First-principles data

1. Mn₅Si₃B in P6₃/mcm, hexagonal: DFT-r2SCAN magnetic moment 1.39 Bohr magnetons per atom